Calculated properties

crystal & space group & theory & remark & highest zone-center phonon frequency [cm⁻¹] \\
\hline
CsRbCa2Bi2 & P4mm & PBEsol & without LO-TO splitting & 184 \\